Calculated properties

- perovskite-type Rh3LaB: r2SCAN permittivity at 633 nm (ε1) 12, permittivity at 633 nm (ε2) 29
- VRh4Zn2Ga intermetallic in P4/mmm: r2SCAN permittivity at 633 nm (ε1) 15, permittivity at 633 nm (ε2) 31
- scandium titanium tantalum carbide ScTiTa2C4 in P2/m: r2SCAN permittivity at 633 nm (ε1) 10, permittivity at 633 nm (ε2) 12
- ZrNb2Ga4 intermetallic in I4/mmm: r2SCAN permittivity at 633 nm (ε1) 3.8, permittivity at 633 nm (ε2) 18
- HfTiCAs in P63mc: r2SCAN permittivity at 633 nm (ε1) 7.5, permittivity at 633 nm (ε2) 15
- Sc4FePd3 intermetallic in P4/mmm: r2SCAN permittivity at 633 nm (ε1) -5.4, permittivity at 633 nm (ε2) 9.3
- HfCu4Zn5 in P4/mmm: r2SCAN permittivity at 633 nm (ε1) -13, permittivity at 633 nm (ε2) 6.1
- lanthanum ruthenium germanide La2Ru2Ge in C2/c: r2SCAN permittivity at 633 nm (ε1) 5.3, permittivity at 633 nm (ε2) 29
- HfPd2Pt5 in Fmmm: r2SCAN permittivity at 633 nm (ε1) -10, permittivity at 633 nm (ε2) 28
- Nb6RuIn intermetallic in Pm-3: r2SCAN permittivity at 633 nm (ε1) -12, permittivity at 633 nm (ε2) 31
- Ho2Ni12P7 in P-6: r2SCAN permittivity at 633 nm (ε1) -0.08, permittivity at 633 nm (ε2) 14
- rhenium phosphide Re3P4 in C2/m: r2SCAN permittivity at 633 nm (ε1) 13, permittivity at 633 nm (ε2) 15
- Rh3Cu7 intermetallic in C2/m: r2SCAN permittivity at 633 nm (ε1) -11, permittivity at 633 nm (ε2) 21
- strontium zinc iron oxide Sr4ZnFe3O12 in Im-3m: r²SCAN+U permittivity at 633 nm (ε1) 2.8, permittivity at 633 nm (ε2) 5.3
- Y5Pd4Zn in P4/mmm: r2SCAN permittivity at 633 nm (ε1) -5.5, permittivity at 633 nm (ε2) 9.0
- zirconium zinc oxide Zr4ZnO2 in Cmcm: r2SCAN permittivity at 633 nm (ε1) -0.06, permittivity at 633 nm (ε2) 19
- Y8P3NS3 in R-3m: r2SCAN permittivity at 633 nm (ε1) 0.04, permittivity at 633 nm (ε2) 3.6
- CaAg5In intermetallic in I-4m2: r2SCAN permittivity at 633 nm (ε1) -16, permittivity at 633 nm (ε2) 8.4
- scandium zirconium manganese telluride Sc3Zr3MnTe2 in P-62m: r2SCAN permittivity at 633 nm (ε1) 1.2, permittivity at 633 nm (ε2) 17
- Y2ScGaO in P4/mmm: r2SCAN permittivity at 633 nm (ε1) -2.1, permittivity at 633 nm (ε2) 26
- SrLa3Al2 intermetallic in Pmc2_1: r2SCAN permittivity at 633 nm (ε1) -3.7, permittivity at 633 nm (ε2) 21
- Mn2Fe2IrPtAl2 in P-4m2: r2SCAN permittivity at 633 nm (ε1) 6.8, permittivity at 633 nm (ε2) 25
- Ir2Al5 intermetallic in P6_3/mmc: r2SCAN permittivity at 633 nm (ε1) 10, permittivity at 633 nm (ε2) 19
- strontium antimonide SrSb2 in Cmm2: r²SCAN+rVV10 permittivity at 633 nm (ε1) 8.1, permittivity at 633 nm (ε2) 19
- CaAlSn intermetallic in Pnma: r2SCAN permittivity at 633 nm (ε1) -3.0, permittivity at 633 nm (ε2) 21
- Ba2Ca3Rh2 intermetallic in C2/m: r2SCAN permittivity at 633 nm (ε1) -0.29, permittivity at 633 nm (ε2) 16
- ordered BaIn0.5Ga0.5 in Amm2: r2SCAN permittivity at 633 nm (ε1) 0.31, permittivity at 633 nm (ε2) 13
- TiBa2SeS3 in Immm: r²SCAN+rVV10 permittivity at 633 nm (ε1) 12, permittivity at 633 nm (ε2) 13
- Ba3NiC3N3 in P6_3/m: r2SCAN permittivity at 633 nm (ε1) 1.9, permittivity at 633 nm (ε2) 7.9
- La8RuRh2 in C2/m: r2SCAN permittivity at 633 nm (ε1) -5.2, permittivity at 633 nm (ε2) 18
- lanthanum rhodium iridium silicide La2Rh3IrSi4 in P-4m2: r2SCAN permittivity at 633 nm (ε1) -0.05, permittivity at 633 nm (ε2) 15
- palladium iridium sulfide PdIr5S8 in F-43m: r2SCAN permittivity at 633 nm (ε1) 9.5, permittivity at 633 nm (ε2) 8.1